formula & space group & case & theory & remark & result \\
\hline
PtIrGeSi & Pm, monoclinic & - & rev-vdW-DF2 & - & density of states within about 0.2 eV of the Fermi level 0.156 states/eV per atom \\
CoCu$_3$Al$_6$ & P3m1, trigonal & - & SG4 & - & density of states within about 0.2 eV of the Fermi level 0.194 states/eV per atom \\
PdNb2S6 & C2/m & at 0.5 GPa & r2SCAN+rVV10 & - & density of states within about 0.2 eV of the Fermi level 0.142 states/eV per atom \\
VHf2TaSi4 & Pmmm & at 12 GPa & revTPSS & - & density of states within about 0.2 eV of the Fermi level 0.452 states/eV per atom \\
CeCoNiAs$_2$ & P4/nmm, tetragonal & - & PBEsol & - & density of states within about 0.2 eV of the Fermi level 0.807 states/eV per atom \\
TiPdNiGa & F-43m & - & vdW-DF3-opt1 & - & density of states within about 0.2 eV of the Fermi level 0.834 states/eV per atom; mean Fermi velocity 2.855 10⁵ m/s; shear modulus (Hill average) 26.92 GPa; Young's modulus (Hill average) 76.89 GPa; elastic constant C11 184.6 GPa; elastic constant C12 174.3 GPa \\
Zr$_4$N$_3$O & Cmmm, orthorhombic & - & HSE06 & - & density of states within about 0.2 eV of the Fermi level 0.285 states/eV per atom \\
RuAl2 & Fm-3m & - & LDA & - & density of states within about 0.2 eV of the Fermi level 0.403 states/eV per atom; mean Fermi velocity 7.752 10⁵ m/s; shear modulus (Hill average) 42.47 GPa; Young's modulus (Hill average) 115.4 GPa; elastic constant C11 197.4 GPa; elastic constant C12 105.4 GPa \\
Cd$_4$SnSTe$_4$ & R-3m, rhombohedral & - & WC & - & density of states within about 0.2 eV of the Fermi level 0.159 states/eV per atom \\
RuTi$_2$O$_6$ & P312, trigonal & ε$_{biax}$ = -0.75% in the (0001) plane & r2SCAN & - & density of states within about 0.2 eV of the Fermi level 0.289 states/eV per atom; spin polarisation near the Fermi level -99.79 %; largest spin moment on one atom 1.354 μB; energy relative to the unstrained cell 1.434 meV/atom; mean in-plane stress, positive in tension -2.781 GPa \\
TiTa$_4$Mn$_5$ & P4/mmm, tetragonal & - & r2SCAN-L & - & density of states within about 0.2 eV of the Fermi level 0.593 states/eV per atom \\
PtAgF$_6$ & R-3, rhombohedral & [1-100] axis strained uniaxially by +2% & r2SCAN & - & density of states within about 0.2 eV of the Fermi level 1.007 states/eV per atom; energy relative to the unstrained cell 0.146 meV/atom; uniaxial stress, positive in tension 0.368 GPa \\
SnSSe & R3m, rhombohedral & keeping the WSSe lattice & HSE06+D3(BJ) & - & density of states within about 0.2 eV of the Fermi level 0.311 states/eV per atom \\
Ti3In & P4/mmm & - & HSE06 & - & density of states within about 0.2 eV of the Fermi level 0.688 states/eV per atom \\
UCoGa$_5$ & P4/mmm, tetragonal & - & r2SCAN+rVV10 & - & density of states within about 0.2 eV of the Fermi level 0.455 states/eV per atom \\
Y$_3$C$_2$ & R-3m, rhombohedral & P = 1 GPa & r2SCAN & - & density of states within about 0.2 eV of the Fermi level 0.277 states/eV per atom \\
VMoFe$_2$As$_4$ & Pm, monoclinic & - & HSE06 & - & density of states within about 0.2 eV of the Fermi level 0.276 states/eV per atom; spin polarisation near the Fermi level 29.96 %; largest spin moment on one atom 3.008 μB \\
InBi & P4/nmm & +2.4% biaxial strain in the (110) plane, other dimensions held & HSE06 & doubtful: the k-mesh, or the interpolation on it, may be too coarse & density of states within about 0.2 eV of the Fermi level 0.125 states/eV per atom \\
Zr$_4$MoIr$_3$ & I4/mmm, tetragonal & - & AM05 & - & density of states within about 0.2 eV of the Fermi level 0.461 states/eV per atom \\
Sr$_2$Pt$_4$AgSb$_3$ & P-4m2, tetragonal & [001] axis strained uniaxially by -1.5% & PBEsol & doubtful & density of states within about 0.2 eV of the Fermi level 0.375 states/eV per atom \\
Ni2Ag2In5Bi & P3m1 & -1.5% biaxial strain in the (0001) plane & r2SCAN+rVV10 & - & density of states within about 0.2 eV of the Fermi level 0.452 states/eV per atom; mean in-plane stress, positive in tension -1.896 GPa \\
Ca2In & Cmcm & at 1.5 GPa & LDA & doubtful & density of states within about 0.2 eV of the Fermi level 0.767 states/eV per atom \\
ordered Sn$_{0.3}$Ge$_{0.7}$ & I-4m2, tetragonal & - & LDA & - & density of states within about 0.2 eV of the Fermi level 0.106 states/eV per atom \\
In$_4$AlNSb$_4$ & R3m, rhombohedral & - & r2SCAN & - & density of states within about 0.2 eV of the Fermi level 0.140 states/eV per atom \\